First-principles data

According to hybrid DFT (HSE06), the Cr_i–Ga_Si complex in diamond cubic elemental silicon (#227) (charge +1, spin 2, about Cs symmetry, nucleus: Si with 4 Si at 2.33 to 2.42 Å and 1 Cr at 2.52 Å, 2.52 Å from the atom with the most spin, mean of 2 alike) has a net unpaired spin inside the atomic Voronoi polyhedron of 0.056 electrons, a PAW-sphere s spin population of the atom of -0.003 electrons, a PAW-sphere p spin population of the atom of 0.006 electrons and an integrated d spin density inside the atomic PAW sphere of 0.007 electrons.
According to PBEsol on HSE06 geometries, Ge on La's site next to Y on La's site in hexagonal La2O3 (P-3m1) (charge 0, spin 1/2, about Cs symmetry, nucleus: La with 7 O at 2.34 to 2.70 Å, 3.45 Å from the atom with the most spin, mean of 2 alike) (remark: this charge is never the stable one) has a net unpaired spin inside the atomic Voronoi polyhedron of 0.008 electrons.
According to PBEsol on HSE06 geometries, the Sc_Sn defect in rutile tin(IV) oxide (charge +1, spin 1, about C2v symmetry, nucleus: Sn with 6 O at 2.04 to 2.09 Å, 4.81 Å from the atom with the most spin, mean of 4 alike) (remark: not a gapped ground state in this method) has a net unpaired spin inside the atomic Voronoi polyhedron of -0.001 electrons.
At the hybrid DFT (HSE06) level, the Vac_Ge–C_Ge complex in germanium-I (at the measured lattice, charge -2, spin 1, about Cs symmetry, nucleus: Ge with 4 Ge at 2.44 to 2.48 Å, 3.55 Å from the atom with the most spin) shows a net unpaired spin inside the atomic Voronoi polyhedron of 0.041 electrons, a PAW-sphere s spin population of the atom of 0.004 electrons and a PAW-sphere p spin population of the atom of 0.024 electrons.
According to PBEsol on HSE06 geometries, the Cu_Ga defect in zinc-blende gallium monophosphide (#216) (charge 0, spin 1, about C3v symmetry, nucleus: P with 1 Cu at 2.31 Å and 3 Ga at 2.34 to 2.37 Å, 2.31 Å from the atom with the most spin, mean of 3 alike) (remark: sensitive to the k-mesh) has a net unpaired spin inside the atomic Voronoi polyhedron of 0.182 electrons.
According to hybrid DFT (HSE06), C on B's site next to C on B's site in BN (F-43m) (charge -1, spin 1/2, about C1 symmetry, nucleus: B with 4 N at 1.55 to 1.61 Å, 2.65 Å from the atom with the most spin) (remark: this charge is never the stable one) has a net unpaired spin inside the atomic Voronoi polyhedron of 0.015 electrons, a PAW-sphere s spin population of the atom of 0.004 electrons and a PAW-sphere p spin population of the atom of 0.011 electrons.
At the hybrid DFT (HSE06) level, Ag on Ti's site in tetragonal SrTiO3 (I4/mcm) (charge -2, spin 1/2, about Ci symmetry, nucleus: Ag with 6 O at 2.07 to 2.24 Å, part of the defect and with the most spin) (remark: some of the distortion may be the host's own) shows a net unpaired spin inside the atomic Voronoi polyhedron of 0.555 electrons, a PAW-sphere s spin population of the atom of -0.002 electrons, a PAW-sphere p spin population of the atom of -0.004 electrons and an integrated d spin density inside the atomic PAW sphere of 0.569 electrons.
According to hybrid DFT (HSE06), O on C's site next to Si on C's site in 4H-SiC (P63mc) (4H polytype, charge +1, spin 1/2, on the hexagonal site of C and the quasi-cubic site of C, about Cs symmetry, nucleus: Si with 4 C at 1.86 to 1.90 Å, 3.1 Å from the atom with the most spin, mean of 2 alike) (remark: this charge is never the stable one) has a net unpaired spin inside the atomic Voronoi polyhedron of 0.008 electrons, a PAW-sphere s spin population of the atom of 0.002 electrons and a PAW-sphere p spin population of the atom of 0.002 electrons.
At the r2SCAN on HSE06 geometries level, the H_i–F_O complex in tetragonal hafnium(IV) silicate (#141) (charge +1, spin 1/2, about C1 symmetry, nucleus: F with 1 Si at 1.70 Å and 2 Hf at 2.28 to 2.60 Å, part of the defect, 2.01 Å from the atom with the most spin) (remark: this charge is never the stable one) shows a net unpaired spin inside the atomic Voronoi polyhedron of 0.058 electrons.
At the r2SCAN on HSE06 geometries level, the Ta_Zr–N_O complex in monoclinic zirconium(IV) oxide (#14) (charge +1, spin 1/2, on the O site with 3 Zr at a mean 2.09 Å, about C1 symmetry, nucleus: Ta with 6 O at 1.93 to 2.20 Å and 1 N at 2.03 Å, part of the defect, 2.03 Å from the atom with the most spin) (remark: this charge is never the stable one) shows a net unpaired spin inside the atomic Voronoi polyhedron of -0.017 electrons.
At the hybrid DFT (HSE06) level, the P_In–N_P complex in cubic indium monophosphide (#216) (charge +1, spin 1/2, about C3v symmetry, nucleus: In with 1 N at 2.21 Å and 3 P at 2.56 to 2.58 Å, 2.21 Å from the atom with the most spin, mean of 3 alike) (remark: this charge is never the stable one) shows a net unpaired spin inside the atomic Voronoi polyhedron of -0.015 electrons, a PAW-sphere s spin population of the atom of -0.008 electrons, a PAW-sphere p spin population of the atom of -0.020 electrons and an integrated d spin density inside the atomic PAW sphere of 0.009 electrons.
At the DD-PBE0 on HSE06 geometries level, Ga on Si's site next to Ga on Si's site in alpha-quartz SiO2 (P3221) (charge -1, spin 1/2, about C1 symmetry, nucleus: Si with 4 O at 1.59 to 1.62 Å, 3.99 Å from the atom with the most spin) shows a net unpaired spin inside the atomic Voronoi polyhedron of 0.000 electrons.
At the r2SCAN on HSE06 geometries level, the Sc_Ga–Mn_Ga complex in wurtzite gallium mononitride (charge 0, spin 2, about Cs symmetry, nucleus: Sc with 4 N at 2.05 to 2.09 Å, part of the defect, 3.17 Å from the atom with the most spin) shows a net unpaired spin inside the atomic Voronoi polyhedron of 0.011 electrons.
At the DD-PBE0 on HSE06 geometries level, the Y_Zr–Y_Hf complex in ordered Hf0.5Zr0.5O2 (#7) (polar orthorhombic phase, Hf and Zr in alternate (001) planes, charge -1, spin 1/2, about C1 symmetry, nucleus: Y with 7 O at 2.20 to 2.34 Å, part of the defect, 3.9 Å from the atom with the most spin) (remark: this charge is never the stable one) shows a net unpaired spin inside the atomic Voronoi polyhedron of 0.000 electrons.
At the r2SCAN on HSE06 geometries level, the Ta_Hf–Sc_Hf complex in baddeleyite-type hafnium(IV) oxide (charge -1, spin 1/2, about C1 symmetry, nucleus: Sc with 7 O at 2.06 to 2.34 Å, part of the defect, 3.25 Å from the atom with the most spin) shows a net unpaired spin inside the atomic Voronoi polyhedron of 0.003 electrons.
According to r2SCAN on HSE06 geometries, the Co_Ga defect in monoclinic indium gallium zinc oxide (#10) (Ga and Zn ordered in rows, charge -1, spin 3/2, about Cs symmetry, nucleus: Zn with 4 O at 1.94 to 2.01 Å, 3.31 Å from the atom with the most spin, mean of 2 alike) has a net unpaired spin inside the atomic Voronoi polyhedron of 0.004 electrons.
At the hybrid DFT (HSE06) level, Os on In's site in bixbyite In2O3 (Ia-3) (charge +3, spin 1, on the In site with 6 O at a mean 2.19 Å, about C2 symmetry, nucleus: In with 6 O at 2.08 to 2.43 Å, 3.43 Å from the atom with the most spin, mean of 2 alike) shows a net unpaired spin inside the atomic Voronoi polyhedron of 0.004 electrons, a PAW-sphere s spin population of the atom of 0.002 electrons, a PAW-sphere p spin population of the atom of 0.002 electrons and an integrated d spin density inside the atomic PAW sphere of 0.001 electrons.
At the PBEsol on HSE06 geometries level, the C_N–C_N complex in orthorhombic disilicon dinitride oxide (#36) (charge -1, spin 1/2, about C1 symmetry, nucleus: Si with 1 O at 1.64 Å, 2 N at 1.72 to 1.73 Å and 1 C at 1.79 Å, 1.79 Å from the atom with the most spin) shows a net unpaired spin inside the atomic Voronoi polyhedron of 0.020 electrons.
According to PBEsol on HSE06 geometries, the O_i–H_i complex in cubic yttrium sesquioxide (#206) (charge 0, spin 1/2, about C1 symmetry, nucleus: Y with 6 O at 2.25 to 2.30 Å, 4.18 Å from the atom with the most spin) (remark: this charge is never the stable one) has a net unpaired spin inside the atomic Voronoi polyhedron of 0.006 electrons.
According to r2SCAN on HSE06 geometries, the Co_Mg defect in rock-salt magnesium monoxide (charge +2, spin 1/2, about D3d symmetry, nucleus: Mg with 6 O at 2.07 to 2.13 Å, 2.99 Å from the atom with the most spin, mean of 12 alike) has a net unpaired spin inside the atomic Voronoi polyhedron of 0.001 electrons.
According to r2SCAN on HSE06 geometries, the Bi_Si defect in β-trisilicon tetranitride (charge -2, spin 1/2, about Cs symmetry, nucleus: Si with 4 N at 1.71 to 1.74 Å, 5.66 Å from the atom with the most spin, mean of 2 alike) has a net unpaired spin inside the atomic Voronoi polyhedron of 0.001 electrons.
At the r2SCAN on HSE06 geometries level, the Mo_i defect in corundum (aluminum(III) oxide) (charge +2, spin 1, about S6 symmetry, nucleus: Mo with 6 O at 2.07 Å and 2 Al at 2.30 Å, part of the defect and with the most spin) shows a net unpaired spin inside the atomic Voronoi polyhedron of 1.530 electrons.
According to DD-PBE0 on HSE06 geometries, the Vac_O–Si_Ge complex in argutite (germanium(IV) oxide) (charge +1, spin 1/2, about C2v symmetry, nucleus: Si with 5 O at 1.67 to 1.76 Å, part of the defect, 3.76 Å from the atom with the most spin) (remark: this charge is never the stable one) has a net unpaired spin inside the atomic Voronoi polyhedron of 0.030 electrons.
At the r2SCAN on HSE06 geometries level, the Pd_Si defect in zinc-blende Si0.5Ge0.5 (an ordered alloy, charge +1, spin 1/2, about C3v symmetry, nucleus: Ge with 4 Si at 2.40 to 2.41 Å, 7.96 Å from the atom with the most spin, mean of 3 alike) (remark: sensitive to the k-mesh) shows a net unpaired spin inside the atomic Voronoi polyhedron of 0.012 electrons.